With r²SCAN, we obtain for monoclinic tantalum niobium carbide (Ta2NbC2) (C2/c) a formation energy of -0.69 eV per atom.

With WC, we obtain for rhombohedral GaAl6N3As4 (R3m) (using the GaAl6N3P4 cell parameters) a calculated band gap of 0.00 eV.